First-principles data

With DFT (r2SCAN), we obtain for 1T-zirconium ditelluride (space group P-3m1) (uniaxially strained by +2% along [11-20]) a density of states within about 0.2 eV of the Fermi energy of 0.210 states/eV per atom and an average vF of 3.687 10⁵ m/s.
With DFT-PBEsol, we obtain for NiRu3Co2 (space group Amm2) (under biaxial strain of +1.5% in the (100) plane) a net spin moment of 0.33 Bohr magnetons per atom.
With PET-OMat-S (machine-learned potential), we obtain for Y3Ni3Cd2N2 (space group R-3m) (remark: doubtful: the cell is unstable against strain in DFT) a second-order elastic constant C11 of 84.27 GPa, a second-order elastic constant C12 of 97.59 GPa, a second-order elastic constant C13 of 72.67 GPa, a second-order elastic constant C33 of 194.3 GPa and a second-order elastic constant C44 of 5.39 GPa.
With hybrid DFT (HSE06), we obtain for WO3 (space group Pbcn) (-3% biaxial strain in the (001) plane, other dimensions held) a computed Eg of 3.05 eV. When unstrained WO3 (monoclinic, P21/c) is measured, the band gap is 2.8 eV.
With DFT-PBEsol, we obtain for Rb2AsGeH (space group P2_1/m) a shear modulus (VRH average) of 9.38 GPa, a VRH Young's modulus of 24.56 GPa, a Poisson's ratio (Hill) of 0.309, a longitudinal acoustic velocity (polycrystalline average) of 2.977 km s⁻¹ and a transverse elastic wave velocity in the polycrystal of 1.565 km s⁻¹.
Calculations on Mo3Pt12Al (space group P4/mmm) with hybrid DFT (HSE06) yield a computed Eg of 0.00 eV.
With mBEEF, we obtain for In3Al2P3Sb2 (space group Imm2) an electron effective mass of 0.11 m₀.
Calculations on ScC2 (space group C2/c) with HSE12s yield a density of states within about 0.2 eV of the Fermi energy of 0.227 states/eV per atom.